| formula | space group | theory | remark | magnetic moment [μ_B/atom] |
|---|---|---|---|---|
| W2Re2C3 | R-3m | r2SCAN | - | 0.00 |
| Sr4CaPtIn2 | Fmmm | r2SCAN | - | 0.00 |
| orthorhombic Dy2NiO4 | Cmce | r2SCAN+U | 4f moments left out | 0.00 |
| K2NiPtF6 | Fm-3m | PBE | - | 0.00 |
| tetragonal Bi2OS2 | P4/nmm | rev-vdW-DF2 | - | 0.00 |
| hexagonal HfTaB4 | P6/mmm | r2SCAN | - | 0.00 |
| NaHF2 | I4/mcm | r2SCAN | - | 0.00 |
| orthorhombic CaOs2B2 | Fddd | r2SCAN | - | 0.00 |
| orthorhombic thallous nitrite | Amm2 | r2SCAN+rVV10 | - | 0.00 |
| orthorhombic SiNBr | Pca21 | r2SCAN | - | 0.00 |
| FeGa2O4 | Fd-3m | r2SCAN+rVV10 | the magnetic order is undecided | 0.00 |
| rhombohedral Ag2PdBr6 | R-3 | rev-vdW-DF2 | - | 0.00 |